Computed values

Formula; Case; Method; Remark; Adiabatic ionisation potential (AIP) for forming the rearranged cation [eV]; Adiabatic electron affinity Eea [eV]
gaseous IrO2I2; name: diiododioxoiridium; r²SCAN-D4//ωB97X-D3(BJ); not checked against measurements; 8.93; 3.74